First-principles data

## CH$_{3}$-functionalized a-SiO$_{2}$ with 4.1 Si-CH$_{3}$ sites per nm², O atom (in a molecule with no bond to the surface; bonded to H and P; donating an H bond to O; one of 2 alike) of intact adsorbed BuPO3H2, surface coverage 0.69 nm⁻²
HSE06 ΔSCF on r2SCAN+rVV10 geometries results
remark: its lab check passed, but had no case like this; one small patch, and a learned potential made the glass
core-level O 1s binding energy (from the vacuum level of the adsorbate-free surface, calibrated to one measured line): 537.83 eV
core-level O 1s binding-energy shift (relative to the substrate's own line): 0.55 eV